Crystal  Space group  System  Functional  Result
CdSiSeTe2  #160  -  rev-vdW-DF2  calculated electronic band gap 0.0 eV
HfNCl  Pmmn  sheet, 1 layer  PBE0@PBE  EA 3.2 eV
LaSbO4  #60  -  r2SCAN+D3(BJ)  volume per atom 15 Å³/atom
Al4As3PO16  #82  -  DFT (PBEsol)  electron effective mass m* 0.63 m_0